Computed values

We ran r2SCAN shifted to the HSE06 gap on monoclinic zinc chromate(VI) (ZnCrO₄) (C2/m) and found that its static refractive index n(0) is 2.22, its ε_inf is 4.91, its refractive index at a wavelength of 589 nm is 2.33, its long-wavelength birefringence is 0.041, its birefringence Δn at 589 nm is 0.036 and its Abbe's number is 14.

When rhombohedral K₄AtO₆ (R3̄c) is calculated with DFT-r2SCAN, the average Bader charge of K is 0.86 e, the average Bader charge of At is 3.25 e and the average Bader charge of O is -1.11 e.